Calculated properties

When Zn₂SnGeO₆ (R3) is calculated with DFT-PBEsol, the formation energy is -1.62 eV per atom.

When Ni21B6Sb2 (Fm-3m) is calculated with DFT-PBE, the formation energy is -0.26 eV per atom.

When KAgMnS₂ (potassium silver manganese sulfide) (I-4m2) is calculated with PET-OMat-S (machine-learned potential) (remark: not the ground state), the formation energy is -0.65 eV per atom.

We ran rev-vdW-DF2 on AgCu₅Al₂ intermetallic (R-3m) and found that its formation energy is -0.11 eV per atom.

We ran MACE-MPA-0 (machine-learned potential) on SmGd intermetallic (P6₃/mmc) and found that its formation energy is -0.01 eV per atom.

We ran DFT-r2SCAN on Ba2Mn2Sb2O (P63/mmc) (remark: not the ground state) and found that its formation energy is -1.37 eV per atom.

We ran MACE-MPA-0 (machine-learned potential) on ordered Ag₂Sb₀.₂₅As₀.₇₅ (Amm2) and found that its formation energy is 0.09 eV per atom.

We ran vdW-DF2 on La₂CrO₄ (lanthanum chromium oxide) (I4/mmm) (remark: doubtful: it includes the strain energy of another functional's geometry) and found that its formation energy is -3.08 eV per atom.